According to HSE06, Cs2RbTlCl4 (space group I4/mmm) (+2% [001] uniaxial strain, lateral dimensions fixed) has a nearest-neighbor distance averaged over all atoms of 3.402 Å, a shortest center-to-vertex distance in the Tl coordination polyhedron of 3.378 Å and a maximum first-shell Tl–neighbour separation r_max of 3.416 Å. According to PBEsol, Sr2IrRuFe2Sn4 (space group C222) (keeping the Sr2IrRuFe2Ge4 lattice) has a nearest-neighbor distance averaged over all atoms of 2.595 Å and a ⟨d⟩ from the Sn site to its 4 NNs of 2.457 Å. At the r2SCAN level, RhPdCuAl (space group F-43m) (+3% (111) biaxial strain, out-of-plane dimension fixed) shows a nearest-neighbor distance averaged over all atoms of 2.574 Å, a shortest center-to-vertex distance in the Cu coordination polyhedron of 2.587 Å and a maximum first-shell Cu–neighbour separation r_max of 2.645 Å. At the r2SCAN level, Na2SiN2 (space group C2/m) (on the lattice of Na2CN2) shows a nearest-neighbor distance averaged over all atoms of 1.814 Å and a ⟨d⟩ from the Si site to its 2 NNs of 1.569 Å.